Calculated properties

compound & symmetry & case & theory & remark & result \\
\hline
gas-phase dissociative electron attachment e⁻ + Nb(NtBu)Cl → NbCl⁻ + NtBu & - & - & CCSD(T)//ωB97X-D3(BJ) & not checked against measurements; some of this molecule's thresholds have a large triples correction; a ground state's spin is unsure & 0 K thermochemical threshold energy 4.69 eV \\
elementary step SiHCl$_3$* → SiCl$_3$* + H* on CoSi$_2$(111) (Si termination) with N,N'-diisopropylacetamidinate pre-adsorbed at 1.3 per nm² & - & 1.49 nm² cell, iPr-amd: N,N'-diisopropylacetamidinate & RPBE//rev-vdW-DF2 & - & apparent activation energy relative to the gas-phase reactant 2.08 eV \\
β-Ga$_2$O$_3$ & C2/m, monoclinic & Fe-Sn pair ($\mathrm{Fe_{Ga}}$–$\mathrm{Sn_{Ga}}$), charge +1, spin 5/2, on the Ga site with 6 O at a mean 2.00 Å and the Ga site with 6 O at a mean 2.00 Å, about C1 symmetry, nucleus: O with 2 Ga at 1.89 to 2.13 Å, 1 Sn at 2.09 Å and 1 Fe at 2.10 Å, 2.1 Å from the atom with the most spin & PBEsol on HSE06 geometries & - & ¹⁷O isotropic hyperfine coupling constant -9.44 MHz; uniaxial hyperfine constant b of the oxygen-17 nucleus (A∥ = a + 2b) -2.73 MHz; ¹⁷O quadrupole coupling constant -2.54 MHz; spin-up minus spin-down electron count in the atom's Voronoi cell 0.085 electrons \\
m-HfO$_2$($\bar{1}$11) chlorinated to 9.2 Cl per nm² & - & reaction Hf(dmpe)* + 4 Cl* → Hf vacancy + HfCl4(dmpe)(g) (dmpe = 1,2-bis(dimethylphosphino)ethane) at a top Hf atom (originally bonded to 4 O and 3 Cl), simulation cell with a 1.31 nm² cross-section parallel to the surface & ωB97M-V//r²SCAN+rVV10 & not checked against measurements; includes the strain of a crowded layer; may include a rearrangement of the surface & E$_{des}$ of the etch product 1.90 eV \\
single Al adatom at an Ta-substituted A-type step of Al(111), with every second edge atom replaced by Ta & - & - & transition-state theory on r²SCAN+rVV10 & this method missed its lab check on barriers; a lower route may have been missed; a lower site may have been missed; the adatom is metastable, as it's lower once it enters or rearranges the surface; probably depends on the cell's size; the added element's arrangement is assumed & hopping rate per path for step descent at 25 °C 2.8e+09 s⁻¹; hopping rate per path for step descent at 100 °C 1.3e+10 s⁻¹; hopping rate per path for step descent at 250 °C 7.9e+10 s⁻¹; hopping rate per path for step descent at 400 °C 2.1e+11 s⁻¹ \\
wurtzite GaN & - & Mn-N pair ($\mathrm{Mn_{Ga}}$–$\mathrm{N_{i}}$), -1 charge state, spin-2, near-Cs symmetry & PBEsol on HSE06 geometries & - & total spin-up minus spin-down population of the Ga atoms 0.14 electrons; total spin-up minus spin-down population of the Mn atoms 3.61 electrons; total spin-up minus spin-down population of the N atoms 0.26 electrons \\
Cu & Fm-3m & randomly placed F atoms on Cu sites, 12.0 per 100 lattice sites & PBEsol & the lattice partly rebuilt itself on relaxing & typical F–F nearest-neighbor distance 2.54 Å; typical shortest F–Cu distance for each F atom 2.08 Å; typical Cu–Cu nearest-neighbor distance 2.45 Å \\
MgAl2O4 spinel & Fd-3m & interstitial Si & DD-RSH-CAM & a lower state may be missing; this method missed its lab check on levels & 300 K emission peak width (FWHM) for capture of a VBM hole by the -1 charge state 0.79 eV \\
the aqueous cleavage of the Si-O bond of Si(GeH3)3-OH (a cluster model of SiGe) by OH⁻ & - & 3 further explicit waters, etchant at 1 mol/L, associative path & LC-ωPBE-D3(BJ)/SMD//B3LYP-D4 & this method missed its lab check & Gibbs free energy barrier at 25 °C (largest rise from the reactants or any preceding minimum) 58.5 kJ mol⁻¹; log10 of the pseudo-first-order Eyring rate constant per bond in s⁻¹ at 25 °C and 1 mol/L etchant 2.5 \\
the reaction CH3CH2I* → CH3CHI* + H* on Mo(110) precovered with 2.3 (EtCp) per nm² & - & 1.75 nm² cell & r²SCAN+rVV10//rev-vdW-DF2 & the same calculation in rev-vdW-DF2 missed its lab check on clean surfaces' barriers; a reactant or product has no intact minimum; further bonds break past the saddle & intrinsic activation energy of the surface step, from the adsorbed reactant 1.02 eV \\
clean W(100) & - & one impact of a neutral 25 eV He atom, at normal incidence, lateral offsets 1.81 Å and 1.89 Å from two W atoms at the top, surface at 0 K, at F$_{max}$ on the projectile & PBEsol on r²SCAN geometries & not checked against measurements; one trajectory, not a mean & potential energy relative to the slab at rest and the projectile at infinity 22.96 eV \\
amorphous GaZnO_x (Ga/Zn = 5/1) & - & Ga atom (bonded to 5 O; to 4 O without the defect; 2.63 Å from the defect) at interstitial H (charge +1; as a hydroxyl; nearest metals Ga at 2.4 Å, Zn at 2.6 Å, Ga at 2.6 Å, Zn at 3.1 Å and Ga at 3.1 Å) & LAK on r²SCAN geometries & such values missed their lab check; a learned potential made the glass; includes a lasting rearrangement of the glass & ⁷¹Ga quadrupole coupling constant (C_Q) 12.1 MHz \\
glassy In$_2$O$_3$ & - & H atom (neighbours In at 1.80 Å (which has 5 O); nearest O at 2.62 and 2.85 Å) at an O vacancy holding one H (charge +1; as H on metal; the missing O was bonded to 4 In; nearest metals In at 2.0 Å, In at 2.4 Å, In at 2.5 Å, In at 2.6 Å and In at 3.4 Å) & LAK on r²SCAN geometries & such values missed their lab check, which had only other elements; a learned potential made the glass & ²H QCC (C_Q) 0.053 MHz; η$_Q$ 0.09 \\
decomposition of adsorbed Ru(acac)3 to adsorbed Ru(acac)2 and adsorbed acetylacetonate on the ruthenium (0001) surface precovered with 15.7 zinc atoms per square nanometer & - & 1.59 nm² cell, acac: acetylacetonate & rev-vdW-DF2 & this method missed its lab check on clean surfaces' barriers; DFT didn't follow the whole path & intrinsic activation energy of the surface step, from the adsorbed reactant 0.71 eV; apparent activation energy relative to the gas-phase reactant 0.14 eV \\
the reaction Hf(NH2)I3* → Hf(HI)(NH)I2* on Hf/N-terminated HfN(100) & - & - & harmonic transition-state theory on rev-vdW-DF2 & this method missed its lab check on barriers & base-10 logarithm of the forward reaction rate constant in s⁻¹ at 200 °C -14.3; base-10 logarithm of the forward reaction rate constant in s⁻¹ at 300 °C -9.3; base-10 logarithm of the forward reaction rate constant in s⁻¹ at 400 °C -5.7; common logarithm of the rate constant of the back reaction in s⁻¹ at 300 °C 8.9 \\
crystalline GaAlAs$_2$ (P-4m2) with 6.8×10²⁰ cm⁻³ of Zn impurities at 6.25% Al-site occupancy & - & ordered-alloy model without spin-orbit coupling, periodic arrangement of neutral dopant atoms, undoped bulk r2SCAN cell dimensions & TASK on r²SCAN geometries & not checked against measurements & depth of E$_F$ below the valence-band edge for rigid undoped-host bands with the same hole count 0.192 eV; density of states at the Fermi energy for a rigid-band model of the pristine host with equal hole density 5.7e+21 per eV per cm³ \\